ordered Sc0.5Ga0.5N [R-3m, #166], +2% uniaxial strain along [0001] | HSE06 | theoretical minimum direct band gap 4.034 eV
Mg3HfTi2Ir3Ga3 [Imm2, #44] | M05 | theoretical Eg 2.62 eV